When 2H-WSe2 (P63/mmc) (+2.4% biaxial strain in the (0001) plane) is calculated with GFN1-xTB (tight binding), the energy relative to the unstrained structure is 13.14 meV/atom and the average of the two in-plane principal stresses (tension taken as positive) is 4.470 GPa.
We ran PBEsol+D3(BJ) on AgHF2 (R-3m) (remark: without LO-TO splitting) and found that its highest Γ-point phonon frequency is 1601 cm⁻¹.
We ran GFN1-xTB (tight binding) on ZnGa6SiN8 (P-42m, #111) (strained +2.4% in shear between [110] and [001]) and found that its energy relative to the unstrained structure is 1.361 meV/atom and its shear stress τ is 1.424 GPa.
When titanium orthosilicate (I41md, #109) is calculated with r2SCAN0, the calculated band-gap energy is 4.49 eV.
We ran LDA (VWN) on SnZrO3 (P4mm, #99) and found that its calculated band-gap energy is 1.30 eV.
When BiSbTe3 (R3m, #160) (strained +6.75% in shear between [11-20] and [1-100]) is calculated with MACE-MPA-0+D3(BJ) (machine-learned potential), the energy relative to the unstrained structure is 10.33 meV/atom and the shear stress τ is 1.487 GPa.
We ran DFT-r2SCAN on AgPbLaTeO6 (F-43m, #216) and found that its mean atomic volume is 14.3 A^3/atom.
We ran vdW-DF2 on Li4SiGeO6 (Cm) (+1.2% uniaxial strain along [001]) and found that its electron effective mass m* is 0.64 m_e.
When a 2D slab of nickelous oxide is calculated with PET-MAD-S 1.6 (machine-learned potential), the mean in-plane stiffness (2D Young's modulus) is 129.0 N/m.
We ran DFT-PBEsol on wurtzite gallium(III) antimonide (P63mc, #186) (biaxial ε_∥ = -1%, (10-10) plane) and found that its mean atomic volume is 28.1 A^3/atom.
When Ge3Si5 (Amm2, #38) is calculated with DFT-r2SCAN, the lowest ω_opt(Γ) (< 0 if imaginary) is 82.60 cm⁻¹.
We ran vdW-DF2 on Ag2As2S3Te3 (Cm, #8) (constrained to the Ag2Sb2S3Te3 lattice) and found that its calculated band-gap energy is 0.00 eV.
We ran DFT-PBEsol on NaLaHf2O6 (Imm2, #44) and found that its electron effective mass m* is 1.03 m_e.
When W2Se3Te (P-3m1, #164) (strained +1.8% in shear between [1-100] and [11-20]) is calculated with r2SCAN+rVV10, the calculated band-gap energy is 0.77 eV.
We ran B3LYP on CdMg2SeTe2 (P3m1) and found that its calculated band-gap energy is 2.38 eV.
We ran DFT-PBEsol on SnSb2O6 (R3, #146) (R3 atomic arrangement with 45% mixed pairs) and found that its ρ_calc is 5.540 g/cm^3, its mean NN distance is 2.040 Å, its unit cell dimension a is 5.626 Å and its c is 30.06 Å.